DFT results

Crystal, Space group, Functional, Result
C16H20Co3N14O12, P-1, r2SCAN+rVV10, nearest neighbours (O–H) 0.97 Å; nearest neighbours (C–H) 1.08 Å; nearest neighbours (N–N) 1.15 Å; nearest neighbours (C–O) 1.25 Å; nearest neighbours (C–N) 1.34 Å; nearest neighbours (C–C) 1.38 Å
RbNa5I6, C2/m, r2SCAN+rVV10, nearest neighbours (Na–I) 3.09 Å; nearest neighbours (Rb–I) 3.48 Å
Ca2Ga2Al, C2/m, r2SCAN, nearest neighbours (Ga–Al) 2.62 Å; nearest neighbours (Ga–Ga) 2.65 Å; nearest neighbours (Ca–Ga) 3.13 Å
TlPuBr4, C2/m, r2SCAN+rVV10, nearest neighbours (Pu–Br) 2.82 Å; nearest neighbours (Tl–Br) 3.31 Å
CoNb2Se6, C2/m, r2SCAN+rVV10, nearest neighbours (Co–Se) 2.32 Å; nearest neighbours (Nb–Se) 2.60 Å
Sc3Zn2Ga, P4/mmm, r2SCAN, nearest neighbours (Sc–Zn) 2.87 Å; nearest neighbours (Sc–Ga) 2.90 Å
Na2LiGaP2, Cmce, r2SCAN, nearest neighbours (Ga–P) 2.42 Å; nearest neighbours (Li–P) 2.52 Å; nearest neighbours (Na–P) 2.94 Å
BaZnBe2F8, C2/m, r2SCAN, nearest neighbours (Be–F) 1.51 Å; nearest neighbours (Zn–F) 1.94 Å; nearest neighbours (Ba–F) 2.66 Å
MoRh7, Fm-3m, r2SCAN, nearest neighbours (Mo–Rh) 2.70 Å; nearest neighbours (Rh–Rh) 2.70 Å
YPuI4, P2/m, r2SCAN+rVV10, nearest neighbours (Y–I) 3.08 Å; nearest neighbours (Pu–I) 3.16 Å
CaPuTiO6, P-31c, r2SCAN, nearest neighbours (Ti–O) 1.97 Å; nearest neighbours (Pu–O) 2.06 Å; nearest neighbours (Ca–O) 2.40 Å
La4IrSe2S, P2/m, r2SCAN+rVV10, nearest neighbours (La–Ir) 2.84 Å; nearest neighbours (La–S) 2.95 Å; nearest neighbours (La–Se) 3.04 Å
hexagonal PuAl3, -, r2SCAN, nearest neighbours (Al–Al) 2.79 Å; nearest neighbours (Pu–Al) 3.00 Å
Ba6NiAu2, Pnnm, r2SCAN, nearest neighbours (Ba–Ni) 3.11 Å; nearest neighbours (Ba–Au) 3.28 Å
Ca2AgZn, Amm2, r2SCAN, nearest neighbours (Ag–Zn) 2.70 Å; nearest neighbours (Ca–Ag) 3.16 Å; nearest neighbours (Ca–Zn) 3.18 Å
RuIn2, P4/mmm, r2SCAN, nearest neighbours (Ru–In) 2.74 Å